{"compound": "AlO (aluminium(II) oxide)", "space_group": "#44", "system": "-1% biaxial strain in the (010) plane", "method": "vdW-DF2", "effective mass of electrons [m_0]": 0.83}